Compound; System; Theory; Remark; Nearest-neighbour distance from the molecule's F to surface Ti [Å]; Precursor Mo height above the top non-hydrogen atom of the undisturbed layer [Å]; Total Bader charge of the adsorbed molecule [e]
bare (100) face of TiN; "MoF6 adsorbed on a full inhibitor layer of bis(dimethylamino)dimethylsilane (bound by SiMe2(NMe2)2 → SiC4H12N* + C2H6N*; 1.1 per nm²), 1.78 nm² periodic slab model"; r2SCAN+rVV10; its electronic state is in doubt; 2.00; -0.5; -1.78